Simulation summary

In<sub>2</sub>GaTe<sub>4</sub> (P3m1), 2D form, 1 layer
functional: PBE+rVV10L
remark: doubtful
workfunction: 4.1 eV

HfZrSi<sub>2</sub>(100) slab (P2<sub>1</sub>/m), 10.6 Å film
functional: DFT-PBE
workfunction: 3.6 eV

LuBa<sub>2</sub>Cu<sub>3</sub>O<sub>6</sub>(101) slab (P4/mmm), 10.9 Å film
functional: DFT-r2SCAN
remark: doubtful
workfunction: 3.4 eV

NiAgCu<sub>2</sub>Al<sub>2</sub>(110) slab (P4mm), 6.4 Å film
functional: AM05
workfunction: 4.5 eV

MoReS<sub>4</sub> (Pm), 2D form, 2 layers
functional: r2SCAN+SOC
workfunction: 4.6 eV

half-Heusler LuPtBi(110) slab, 7.1 Å film
functional: DFT-PBE
workfunction: 3.8 eV

rock-salt ZrN(001) slab, 18.2 Å film
functional: DFT (LDA)
workfunction: 2.7 eV
measured: ZrN (Fm-3m): work function = 3.9 eV

TaN (P-62m), (10-10) surface, 7.5 Å film
functional: DFT-PBE
workfunction: 4.3 eV
measured: TaN (phase not stated): work function = 4.3 eV (film, approximate, gate metal)

TiNiGe(100) slab (Pnma), 12.2 Å film
functional: DFT-PBE
workfunction: 2.8 eV

beta-SrSi2 (I41/amd), (110) surface, 14.0 Å film
functional: r2SCAN+D4
workfunction: 3.3 eV

TiCo<sub>3</sub>, (111)-cut slab, about 8 Å thick
functional: DFT-PBEsol
workfunction: 4.9 eV

CuAl<sub>3</sub>(10-10) slab (P-3m1), 7.3 Å film
functional: DFT-PBEsol
workfunction: 3.9 eV